Relaxed structures from a DFT study of an O vacancy near the interface of orthorhombic HfO2(100) on amorphous Al2O3

They can include metastable forms and reference structures, such as a clean host or a free molecule. Learned potentials proposed many of the starting structures, and made any amorphous part.

A periodic cell (Al54Hf50O180, charge -2), relaxed in r2SCAN:
284
Lattice="11.2608 0 0 0.0512 11.2991 0 0 0 24.4026" pbc="T T T"
O 6.145 1.61 0.107
O 7.09 3.975 0.062
O 3.621 8.155 0.101
O 7.506 8.661 0.105
O 4.493 10.756 0.095
O 1.385 3.431 0.15
O 4.661 4.469 0.229
O 8.602 6.104 0.18
O 8.893 2.178 0.449
O 10.043 10.068 0.361
O 11.092 6.491 0.517
O 1.82 10.986 0.544
Hf 6.364 11.102 1.027
Hf 1.885 1.702 1.143
Hf 4.131 6.381 1.064
Hf 8.828 4.249 1.167
Hf 11.066 8.36 1.23
Hf 1.081 5.091 1.427
Hf 5.523 3.046 1.481
Hf 7.531 7.209 1.524
Hf 3.276 9.699 1.475
Hf 9.821 0.634 1.558
O 3.717 1.811 1.902
O 1.567 8.512 2.036
O 8.142 10.915 1.98
O 10.61 4.011 2.066
O 5.92 6.135 2.209
O 9.444 7.906 2.407
O 5.146 10.115 2.425
O 0.416 1.16 2.472
O 7.299 3.394 2.536
O 2.8 5.661 2.5
O 5.975 1.22 2.706
O 1.66 3.422 2.731
O 3.888 7.952 2.712
O 8.342 5.644 2.794
O 10.584 10.252 2.814
O 0.397 6.335 3.13
O 7.125 8.495 3.145
O 9.363 1.761 3.212
O 4.871 3.959 3.216
O 2.707 10.731 3.173
Hf 8.845 9.617 3.713
Hf 4.152 0.775 3.837
Hf 11.179 2.853 3.769
Hf 2.129 7.398 3.765
Hf 6.561 5.119 3.87
Hf 7.51 1.793 4.057
Hf 9.866 6.293 4.086
Hf 5.324 8.676 4.065
Hf 0.88 10.938 4.107
Hf 3.098 4.018 4.171
O 0.933 8.792 4.625
O 7.694 11.02 4.618
O 9.973 4.269 4.662
O 5.462 6.627 4.687
O 6.883 3.496 5.131
O 2.396 5.81 5.128
O 9.177 8.043 5.076
O 4.644 10.386 5.14
O 11.253 1.295 5.194
O 3.536 8.109 5.337
O 5.798 1.234 5.352
O 1.325 3.519 5.353
O 8.05 5.771 5.376
O 10.296 10.305 5.389
O 4.394 4.42 5.827
O 11.059 6.519 5.832
O 6.57 8.815 5.832
O 8.72 1.974 5.854
O 2.005 10.962 5.904
Hf 1.962 1.717 6.218
Hf 10.981 8.587 6.342
Hf 8.678 4.011 6.385
Hf 4.212 6.391 6.371
Hf 6.487 10.845 6.375
Hf 5.318 2.8 6.624
Hf 9.946 0.6 6.712
Hf 0.974 5.103 6.715
Hf 7.733 7.377 6.693
Hf 3.263 9.639 6.743
O 3.727 1.572 7.279
O 10.517 3.935 7.281
O 6.042 6.256 7.265
O 1.53 8.48 7.274
O 8.281 10.736 7.308
O 7.197 3.383 7.729
O 2.746 5.649 7.702
O 9.505 7.905 7.74
O 0.48 1.105 7.757
O 5.066 10.132 7.812
O 6.109 1.117 8.004
O 1.596 3.411 8.031
O 8.407 5.617 7.965
O 3.891 7.915 7.983
O 10.634 10.134 7.983
O 9.364 1.743 8.482
O 4.853 3.911 8.454
O 0.386 6.227 8.46
O 7.171 8.443 8.476
O 2.706 10.677 8.543
Hf 6.572 5.092 8.947
Hf 4.37 0.548 9.019
Hf 11.083 2.832 8.992
Hf 2.11 7.348 8.975
Hf 8.835 9.658 9.027
Hf 3.068 3.997 9.329
Hf 9.832 6.344 9.312
Hf 0.826 10.785 9.262
Hf 7.544 1.837 9.356
Hf 5.375 8.524 9.379
O 5.326 6.469 9.814
O 3.167 1.936 9.9
O 0.924 8.75 9.897
O 7.682 11.096 9.942
O 10.016 4.315 9.977
O 2.411 5.713 10.234
O 0.162 1.187 10.318
O 6.938 3.554 10.348
O 9.257 8.072 10.392
O 8.005 5.836 10.511
O 4.725 10.284 10.508
O 3.501 8.024 10.641
O 10.261 10.374 10.581
O 5.703 1.316 10.666
O 1.295 3.45 10.697
O 6.722 8.834 11.022
O 8.813 2.009 11.161
O 4.318 4.22 11.214
O 11.055 6.574 11.181
O 2.088 10.871 11.19
Hf 1.88 1.552 11.486
Hf 8.595 4.129 11.604
Hf 4.083 6.249 11.595
Hf 11.013 8.703 11.601
Hf 6.507 10.812 11.654
Hf 0.8 5.025 11.865
Hf 7.847 7.365 11.925
Hf 9.985 0.614 12.105
Hf 5.344 2.733 12.14
Hf 3.388 9.512 12.078
O 5.882 6.763 12.336
O 10.404 4.074 12.633
O 8.399 10.624 12.647
O 3.417 1.95 12.714
O 2.358 5.891 12.717
O 1.486 8.493 12.762
O 0.415 1.61 12.914
O 7.086 3.397 12.944
O 8.322 5.673 13.073
O 9.646 8.047 13.09
O 11.048 10.301 13.073
O 6.111 0.927 13.153
O 5.202 9.78 13.188
O 3.806 7.686 13.405
O 7.368 8.206 13.812
O 9.403 1.927 13.893
Al 10.936 2.938 13.919
O 1.372 3.849 13.878
Al 5.613 7.756 13.87
O 2.853 10.411 13.868
Al 2.103 7.138 14.011
Al 8.654 9.47 14.02
Al 2.893 2.867 14.141
O 4.412 3.766 14.113
Al 1.183 9.883 14.145
Al 7.901 2.706 14.321
O 0.316 6.332 14.438
Al 7.67 5.698 14.71
Al 10.139 7.316 14.694
Al 6.375 0.325 14.774
O 5.923 6.046 14.791
Al 4.205 9.92 14.963
Al 4.468 5.133 15.175
O 7.757 10.508 15.211
O 2.757 5.796 15.339
O 1.576 8.396 15.263
O 8.086 4.105 15.401
Al 0.977 4.928 15.372
O 10.001 9.008 15.364
O 6.967 1.802 15.452
O 2.337 2.102 15.528
O 5.241 8.482 15.471
O 10.784 3.824 15.574
O 0.762 10.947 15.591
O 8.892 6.57 15.709
O 5.053 11.294 15.767
Al 1.631 0.907 16.481
O 3.227 9.925 16.49
Al 10.972 9.924 16.545
Al 9.356 3.943 16.651
O 4.426 4.857 16.933
Al 2.211 8.623 16.913
Al 8.173 10.257 16.906
Al 6.082 8.109 16.979
Al 7.295 1.975 17.142
O 1.161 5.221 17.198
O 9.039 2.295 17.287
O 7.82 8.59 17.292
Al 2.916 5.658 17.439
O 6.623 6.427 17.42
O 9.768 10.839 17.406
Al 4.331 10.981 17.454
Al 8.533 6.857 17.626
O 7.245 0.283 17.702
O 0.44 1.376 17.731
O 3.104 7.377 17.736
O 2.78 0.664 17.825
O 0.732 9.167 17.784
O 6.417 3.201 17.87
Al 5.911 4.834 17.898
O 5.33 9.402 17.899
O 8.991 5.063 17.968
O 10.292 7.167 18.213
Al 10.041 1.152 18.254
Al 0.21 5.861 18.558
O 5.031 0.305 18.991
Al 1.631 1.118 19.136
O 3.109 5.359 19.269
Al 0.045 8.343 19.275
Al 6.871 0.13 19.421
O 1.218 7.008 19.448
Al 4.997 9.232 19.592
O 1.677 2.877 19.696
O 5.828 4.933 19.663
O 7.965 6.798 19.704
Al 3.057 7.247 19.734
O 10.172 2.165 19.762
O 10.823 4.777 19.782
O 4.987 7.487 19.838
O 3.215 9.207 19.812
O 8.793 0.224 19.899
O 0.524 11.17 19.937
Al 9.013 5.156 19.958
O 9.784 8.899 20.113
Al 3.053 3.901 20.215
O 6.798 1.637 20.336
O 4.437 2.843 20.312
O 8.083 3.725 20.298
Al 6.289 6.455 20.325
O 6.425 10.011 20.338
Al 4.418 1.093 20.431
Al 0.103 3.24 20.4
O 2.735 0.588 20.488
Al 6.251 3.384 20.488
Al 8.578 2.013 20.609
Al 10.222 10.576 20.642
Al 2.052 10.237 20.73
O 0.82 8.938 20.951
Al 8.879 7.697 21.146
O 9.277 5.99 21.575
O 3.028 7.182 21.768
O 4.982 0.322 21.945
O 2.523 4.312 21.903
O 7.707 8.708 22.022
O 0.238 2.778 22.099
O 6.391 6.244 22.057
Al 6.314 10.29 22.103
O 6.217 3.501 22.289
O 8.721 2.071 22.368
O 0.472 6.351 22.419
Al 0.284 8.108 22.398
O 2.774 10.1 22.4
O 10.265 10.589 22.385
O 5.277 8.886 22.521
Al 2.134 5.912 22.628
Al 3.58 8.55 22.793
Al 1.807 3.009 22.903
O 9.832 8 22.869
Al 3.642 0.171 23.116
Al 6.562 7.768 23.104
Al 10.026 6.004 23.311
O 2.746 1.637 23.395
Al 7.301 2.474 23.434
Al 10.154 2.486 23.397
Al 6.02 4.968 23.404
Al 8.803 9.584 23.407
O 7.412 10.87 23.385
O 10.003 4.227 23.772
O 0.827 8.942 23.81
Al 0.271 10.684 23.808
O 11.112 1.14 24.222
O 2.426 5.841 24.343
O 5.888 6.67 24.309

A periodic cell (Al54Hf50O180, charge -1, net moment 1 μB), relaxed in r2SCAN:
284
Lattice="11.2608 0 0 0.0512 11.2991 0 0 0 24.4026" pbc="T T T"
O 6.164 1.602 0.107
O 7.094 3.97 0.054
O 3.622 8.162 0.105
O 7.491 8.684 0.115
O 4.495 10.758 0.095
O 1.392 3.426 0.156
O 4.671 4.473 0.234
O 8.601 6.113 0.166
O 10.049 10.069 0.365
O 8.92 2.183 0.466
O 11.096 6.481 0.524
O 1.821 10.978 0.542
Hf 6.386 11.08 0.989
Hf 1.892 1.689 1.133
Hf 8.836 4.254 1.149
Hf 4.138 6.384 1.058
Hf 11.07 8.356 1.22
Hf 1.081 5.086 1.421
Hf 5.53 3.044 1.473
Hf 7.538 7.216 1.514
Hf 3.271 9.705 1.47
Hf 9.835 0.635 1.555
O 3.733 1.814 1.885
O 1.562 8.53 2.047
O 8.15 10.918 1.979
O 10.614 4.014 2.065
O 5.925 6.161 2.214
O 9.447 7.912 2.407
O 5.132 10.141 2.436
O 0.432 1.159 2.486
O 7.309 3.401 2.54
O 2.81 5.642 2.505
O 6.004 1.217 2.703
O 3.879 7.958 2.714
O 1.656 3.395 2.752
O 8.357 5.649 2.781
O 10.581 10.249 2.824
O 0.407 6.339 3.129
O 7.122 8.504 3.141
O 9.373 1.764 3.218
O 4.893 3.968 3.215
O 2.695 10.8 3.16
Hf 8.831 9.627 3.707
Hf 4.234 0.741 3.782
Hf 11.153 2.871 3.767
Hf 2.127 7.404 3.769
Hf 6.585 5.124 3.85
Hf 7.521 1.812 4.06
Hf 3.098 4.054 4.122
Hf 9.868 6.32 4.078
Hf 5.324 8.657 4.067
Hf 0.857 10.913 4.109
O 0.943 8.806 4.632
O 7.697 11.041 4.622
O 9.981 4.287 4.663
O 5.447 6.595 4.69
O 6.889 3.519 5.148
O 2.398 5.817 5.124
O 9.182 8.06 5.076
O 4.655 10.381 5.124
O 0.035 1.298 5.172
O 5.784 1.262 5.347
O 3.544 8.1 5.343
O 1.354 3.508 5.358
O 8.064 5.788 5.364
O 10.306 10.316 5.392
O 8.738 1.996 5.847
O 4.325 4.337 5.845
O 11.067 6.529 5.826
O 6.573 8.815 5.823
O 2.021 10.989 5.891
Hf 1.943 1.735 6.312
Hf 8.696 4.039 6.389
Hf 4.211 6.365 6.375
Hf 10.976 8.593 6.357
Hf 6.483 10.851 6.368
Hf 9.936 0.606 6.708
Hf 5.408 2.835 6.671
Hf 0.977 5.104 6.706
Hf 7.734 7.381 6.694
Hf 3.261 9.641 6.734
O 3.748 1.627 7.25
O 6.048 6.228 7.249
O 10.53 3.935 7.276
O 1.531 8.498 7.277
O 8.278 10.743 7.301
O 0.469 1.102 7.743
O 7.215 3.389 7.734
O 2.744 5.638 7.702
O 9.506 7.908 7.739
O 5.06 10.142 7.798
O 6.117 1.126 7.999
O 1.604 3.385 8.021
O 8.417 5.622 7.962
O 3.895 7.909 7.972
O 10.627 10.139 7.986
O 9.367 1.744 8.479
O 4.875 3.922 8.47
O 0.391 6.228 8.451
O 7.167 8.444 8.466
O 2.703 10.71 8.518
Hf 4.374 0.557 9.015
Hf 11.078 2.838 9.005
Hf 6.587 5.109 8.968
Hf 2.115 7.347 8.975
Hf 8.832 9.661 9.034
Hf 3.078 3.997 9.331
Hf 9.842 6.35 9.318
Hf 0.827 10.774 9.27
Hf 7.557 1.834 9.377
Hf 5.373 8.531 9.379
O 5.334 6.479 9.808
O 3.169 1.938 9.89
O 0.928 8.749 9.895
O 7.683 11.099 9.942
O 10.016 4.318 9.972
O 2.418 5.714 10.228
O 0.17 1.187 10.302
O 6.949 3.56 10.347
O 9.259 8.077 10.389
O 8.013 5.843 10.509
O 4.723 10.294 10.492
O 3.505 8.027 10.632
O 10.264 10.376 10.583
O 5.705 1.322 10.666
O 1.297 3.453 10.69
O 6.723 8.839 11.011
O 8.822 2.011 11.156
O 4.321 4.221 11.206
O 11.059 6.574 11.177
O 2.087 10.872 11.178
Hf 1.879 1.552 11.483
Hf 8.596 4.136 11.612
Hf 4.085 6.253 11.594
Hf 11.014 8.704 11.608
Hf 6.5 10.815 11.661
Hf 0.803 5.025 11.87
Hf 7.847 7.374 11.927
Hf 9.981 0.611 12.116
Hf 3.386 9.513 12.078
Hf 5.342 2.738 12.151
O 5.885 6.766 12.329
O 10.405 4.074 12.63
O 8.397 10.626 12.648
O 3.417 1.951 12.708
O 2.363 5.893 12.711
O 1.49 8.495 12.756
O 0.416 1.612 12.906
O 7.092 3.397 12.943
O 8.321 5.679 13.071
O 9.647 8.051 13.089
O 11.052 10.303 13.073
O 6.113 0.932 13.156
O 5.199 9.787 13.17
O 3.808 7.688 13.396
O 7.365 8.212 13.807
O 9.404 1.926 13.891
Al 10.938 2.94 13.92
O 1.373 3.851 13.87
Al 5.613 7.751 13.869
O 2.853 10.414 13.864
Al 2.106 7.138 14.011
Al 8.653 9.473 14.027
Al 2.894 2.868 14.136
O 4.416 3.766 14.103
Al 1.184 9.886 14.15
Al 7.904 2.709 14.325
O 0.32 6.333 14.429
Al 7.673 5.704 14.712
Al 10.146 7.322 14.696
Al 6.377 0.334 14.781
O 5.923 6.048 14.783
Al 4.203 9.925 14.963
Al 4.47 5.131 15.172
O 7.759 10.515 15.214
O 2.761 5.795 15.33
O 1.579 8.397 15.259
O 8.088 4.111 15.399
Al 0.98 4.93 15.37
O 10.004 9.015 15.362
O 6.965 1.812 15.458
O 2.338 2.105 15.523
O 5.241 8.488 15.462
O 10.786 3.828 15.569
O 0.763 10.951 15.592
O 8.896 6.575 15.707
O 5.001 -0.001 15.765
Al 1.639 0.91 16.481
O 3.224 9.93 16.487
Al 10.973 9.931 16.548
Al 9.359 3.952 16.648
O 4.429 4.855 16.929
Al 2.213 8.624 16.912
Al 8.174 10.263 16.91
Al 6.084 8.112 16.971
Al 7.296 1.982 17.149
O 1.164 5.224 17.195
O 9.042 2.303 17.281
O 7.822 8.594 17.288
Al 2.92 5.657 17.439
O 6.624 6.43 17.412
O 9.77 10.848 17.41
Al 4.332 10.983 17.454
Al 8.533 6.862 17.625
O 7.249 0.289 17.706
O 0.45 1.384 17.729
O 3.105 7.377 17.733
O 2.787 0.669 17.826
O 0.733 9.168 17.783
O 6.419 3.203 17.887
Al 5.914 4.838 17.895
O 5.329 9.403 17.89
O 8.985 5.066 17.967
Al 10.051 1.166 18.239
O 10.293 7.165 18.215
Al 0.215 5.861 18.559
O 5.034 0.293 18.995
Al 1.637 1.12 19.138
O 3.11 5.36 19.268
Al 0.047 8.343 19.273
Al 6.877 0.127 19.426
O 1.219 7.009 19.451
Al 4.994 9.238 19.583
O 1.676 2.878 19.701
O 5.828 4.94 19.66
O 7.962 6.803 19.702
Al 3.059 7.25 19.729
O 10.169 2.158 19.761
O 10.822 4.772 19.777
O 4.984 7.493 19.838
O 3.213 9.209 19.809
O 8.78 0.217 19.922
Al 9.012 5.154 19.949
O 0.528 11.173 19.94
O 9.786 8.899 20.114
Al 3.053 3.902 20.214
O 6.793 1.636 20.34
O 4.438 2.844 20.305
O 8.084 3.722 20.3
Al 6.286 6.461 20.321
O 6.428 10.002 20.335
Al 4.425 1.095 20.428
Al 0.099 3.236 20.398
O 2.74 0.59 20.493
Al 6.25 3.385 20.47
Al 8.576 2.007 20.61
Al 10.222 10.578 20.641
Al 2.053 10.239 20.727
O 0.822 8.94 20.952
Al 8.876 7.697 21.136
O 9.279 5.994 21.568
O 3.03 7.182 21.773
O 4.989 0.323 21.944
O 2.528 4.31 21.908
O 7.714 8.71 22.03
O 0.236 2.777 22.101
O 6.393 6.25 22.056
Al 6.318 10.287 22.093
O 6.208 3.506 22.279
O 8.718 2.072 22.374
O 0.474 6.348 22.424
Al 0.287 8.105 22.392
O 2.773 10.101 22.402
O 10.265 10.585 22.388
O 5.279 8.89 22.527
Al 2.137 5.91 22.628
Al 3.581 8.551 22.79
Al 1.808 3.005 22.9
O 9.837 7.997 22.878
Al 3.646 0.17 23.106
Al 6.561 7.772 23.1
Al 10.027 6.007 23.295
O 2.746 1.633 23.399
Al 7.284 2.479 23.407
Al 10.156 2.485 23.397
Al 6.024 4.972 23.394
Al 8.813 9.585 23.399
O 7.415 10.872 23.38
O 10.008 4.231 23.77
O 0.83 8.935 23.81
Al 0.275 10.68 23.8
O 11.123 1.137 24.223
O 2.429 5.842 24.349
O 5.89 6.672 24.307

A periodic cell (Al54Hf50O180, charge -2), relaxed in r2SCAN:
284
Lattice="11.2608 0 0 0.0512 11.2991 0 0 0 24.4026" pbc="T T T"
O 6.156 1.598 0.077
O 7.089 3.969 0.052
O 3.606 8.155 0.113
O 7.51 8.643 0.126
O 4.505 10.719 0.083
O 1.387 3.419 0.153
O 4.653 4.468 0.203
O 8.595 6.094 0.206
O 10.054 10.048 0.372
O 8.901 2.17 0.465
O 11.095 6.476 0.518
O 1.822 10.975 0.53
Hf 6.388 11.095 0.977
Hf 1.896 1.694 1.143
Hf 4.112 6.37 1.065
Hf 8.807 4.245 1.197
Hf 11.053 8.329 1.247
Hf 1.09 5.081 1.436
Hf 5.527 3.047 1.453
Hf 3.249 9.709 1.472
Hf 9.836 0.625 1.553
Hf 7.478 7.155 1.553
O 3.758 1.744 1.812
O 8.151 10.905 1.96
O 10.611 4.033 2.065
O 1.553 8.546 2.065
O 5.849 6.037 2.25
O 9.414 7.899 2.41
O 0.438 1.147 2.487
O 7.278 3.394 2.535
O 2.781 5.71 2.495
O 5.081 10.229 2.466
O 6.046 1.204 2.659
O 1.679 3.408 2.744
O 3.887 8.001 2.723
O 8.287 5.64 2.82
O 10.558 10.239 2.833
O 0.381 6.361 3.128
O 7.075 8.544 3.082
O 9.38 1.766 3.196
O 4.805 3.768 3.228
O 2.671 10.851 3.155
Hf 4.307 0.698 3.713
Hf 8.799 9.615 3.697
Hf 11.153 2.879 3.757
Hf 2.132 7.381 3.768
Hf 7.546 1.827 4.049
Hf 6.393 5.08 3.993
Hf 9.822 6.288 4.076
Hf 5.323 8.725 4.087
Hf 0.838 10.881 4.111
Hf 3.083 3.93 4.298
O 9.927 4.275 4.64
O 0.932 8.801 4.623
O 7.674 11.054 4.606
O 5.526 6.779 4.701
O 0.095 1.276 5.142
O 6.98 3.462 5.144
O 9.162 8.048 5.062
O 4.65 10.417 5.14
O 2.437 5.789 5.162
O 5.727 1.305 5.277
O 1.183 3.545 5.316
O 3.522 8.14 5.342
O 8.014 5.779 5.402
O 10.299 10.306 5.394
O 4.77 4.6 5.58
O 8.787 1.965 5.842
O 11.067 6.519 5.819
O 6.604 8.892 5.832
O 2.039 11.027 5.853
Hf 2 1.831 6.308
Hf 10.977 8.574 6.347
Hf 8.674 4.022 6.391
Hf 4.232 6.443 6.36
Hf 6.49 10.913 6.376
Hf 5.146 2.824 6.59
Hf 9.98 0.603 6.708
Hf 0.997 5.105 6.713
Hf 7.727 7.407 6.684
Hf 3.252 9.701 6.743
O 3.731 1.429 7.28
O 10.52 3.95 7.294
O 6.04 6.325 7.3
O 1.53 8.508 7.264
O 8.29 10.763 7.296
O 2.79 5.647 7.698
O 9.509 7.923 7.729
O 0.496 1.114 7.758
O 7.273 3.407 7.804
O 5.086 10.141 7.806
O 6.111 1.149 7.973
O 1.599 3.389 8.017
O 8.41 5.661 7.966
O 3.891 7.941 7.977
O 10.641 10.143 7.985
O 4.846 3.922 8.385
O 0.403 6.244 8.448
O 9.381 1.72 8.49
O 7.186 8.47 8.481
O 2.707 10.651 8.561
Hf 6.598 5.104 8.936
Hf 4.395 0.532 9.031
Hf 11.064 2.839 8.995
Hf 2.123 7.371 8.969
Hf 8.838 9.681 9.021
Hf 7.541 1.87 9.34
Hf 3.074 4.018 9.317
Hf 9.843 6.36 9.303
Hf 0.828 10.791 9.267
Hf 5.387 8.521 9.368
O 5.323 6.469 9.816
O 3.176 1.945 9.873
O 0.929 8.756 9.898
O 7.682 11.111 9.93
O 10.014 4.33 9.975
O 2.407 5.73 10.224
O 0.169 1.195 10.321
O 6.896 3.569 10.383
O 9.265 8.085 10.384
O 8.01 5.844 10.505
O 4.738 10.279 10.508
O 3.504 8.031 10.641
O 10.268 10.385 10.581
O 5.713 1.319 10.653
O 1.302 3.464 10.678
O 6.731 8.84 11.023
O 8.821 2.032 11.152
O 4.306 4.226 11.185
O 11.057 6.583 11.18
O 2.102 10.885 11.191
Hf 1.898 1.569 11.471
Hf 8.599 4.143 11.607
Hf 4.09 6.258 11.588
Hf 11.017 8.713 11.601
Hf 6.523 10.82 11.649
Hf 0.807 5.036 11.856
Hf 7.855 7.376 11.92
Hf 9.998 0.63 12.096
Hf 5.372 2.756 12.112
Hf 3.398 9.521 12.077
O 5.889 6.767 12.334
O 10.413 4.085 12.628
O 8.409 10.635 12.641
O 3.435 1.968 12.694
O 2.362 5.901 12.711
O 1.492 8.504 12.761
O 0.429 1.625 12.903
O 7.098 3.412 12.952
O 6.126 0.944 13.143
O 8.333 5.686 13.072
O 9.654 8.058 13.089
O 11.054 10.314 13.072
O 5.211 9.793 13.19
O 3.813 7.696 13.403
O 7.376 8.216 13.806
O 9.414 1.935 13.889
Al 10.947 2.948 13.912
O 1.383 3.856 13.877
Al 5.622 7.762 13.866
O 2.86 10.417 13.869
Al 2.108 7.147 14.007
Al 8.663 9.481 14.016
Al 2.91 2.876 14.126
O 4.42 3.788 14.095
Al 1.189 9.892 14.142
Al 7.909 2.707 14.323
O 0.322 6.34 14.436
Al 7.678 5.702 14.707
Al 10.145 7.324 14.692
Al 6.378 0.332 14.764
O 5.932 6.056 14.79
Al 4.213 9.922 14.96
Al 4.476 5.144 15.171
O 7.766 10.518 15.208
O 2.764 5.803 15.338
O 1.58 8.403 15.261
O 8.089 4.111 15.399
Al 0.984 4.935 15.368
O 10.006 9.016 15.365
O 6.972 1.804 15.455
O 2.366 2.097 15.513
O 5.251 8.487 15.468
O 10.79 3.832 15.568
O 0.771 10.952 15.593
O 8.9 6.573 15.708
O 5.063 11.295 15.767
Al 1.654 0.91 16.472
O 3.235 9.923 16.489
Al 10.983 9.927 16.547
Al 9.361 3.954 16.643
O 4.436 4.861 16.93
Al 2.217 8.622 16.912
Al 8.183 10.263 16.903
Al 6.094 8.11 16.972
Al 7.3 1.976 17.146
O 1.166 5.219 17.197
O 9.047 2.302 17.273
O 7.831 8.594 17.29
Al 2.921 5.655 17.437
O 6.633 6.429 17.419
O 9.78 10.848 17.409
Al 4.342 10.977 17.453
Al 8.539 6.857 17.624
O 7.26 0.285 17.711
O 0.463 1.386 17.72
O 3.104 7.373 17.739
O 2.794 0.664 17.822
O 0.736 9.161 17.786
O 6.423 3.201 17.88
Al 5.919 4.838 17.899
O 5.335 9.394 17.896
O 8.989 5.062 17.968
Al 10.064 1.169 18.222
O 10.295 7.16 18.218
Al 0.213 5.851 18.561
O 5.039 0.289 18.993
Al 1.641 1.108 19.135
O 3.111 5.349 19.267
Al 0.048 8.335 19.28
Al 6.881 0.113 19.431
O 1.218 6.998 19.454
Al 4.992 9.223 19.587
O 1.673 2.865 19.701
O 5.834 4.934 19.666
O 7.96 6.792 19.717
Al 3.057 7.239 19.736
O 10.169 2.14 19.754
O 10.82 4.761 19.779
O 4.983 7.479 19.843
O 3.212 9.197 19.81
O 8.771 0.198 19.945
O 0.528 11.16 19.936
Al 9.01 5.146 19.96
O 9.787 8.885 20.122
Al 3.051 3.89 20.214
O 6.79 1.628 20.338
O 4.438 2.834 20.305
O 8.088 3.706 20.293
Al 6.284 6.453 20.341
O 6.423 9.989 20.338
Al 4.429 1.084 20.432
Al 0.095 3.222 20.4
O 2.743 0.576 20.485
Al 6.253 3.376 20.473
Al 8.576 1.99 20.612
Al 10.221 10.566 20.649
Al 2.053 10.228 20.73
O 0.822 8.928 20.958
Al 8.878 7.685 21.153
O 9.268 5.975 21.584
O 3.027 7.172 21.773
O 4.988 0.304 21.944
O 2.52 4.299 21.902
O 7.706 8.695 22.034
O 0.229 2.77 22.102
O 6.371 6.245 22.08
Al 6.318 10.264 22.099
O 6.218 3.503 22.276
O 8.722 2.062 22.372
O 0.466 6.337 22.418
Al 0.283 8.095 22.405
O 2.774 10.089 22.401
O 10.274 10.568 22.394
O 5.277 8.868 22.535
Al 2.128 5.899 22.623
Al 3.577 8.54 22.799
Al 1.803 2.996 22.902
O 9.83 7.982 22.88
Al 3.647 0.158 23.114
Al 6.567 7.764 23.132
Al 10.019 5.988 23.323
O 2.743 1.622 23.383
Al 7.3 2.483 23.413
Al 10.151 2.482 23.41
Al 6.014 4.962 23.4
Al 8.806 9.555 23.425
O 7.414 10.847 23.388
O 9.989 4.218 23.784
O 0.828 8.918 23.823
Al 0.275 10.662 23.81
O 11.112 1.125 24.225
O 2.421 5.827 24.338
O 5.904 6.67 24.353
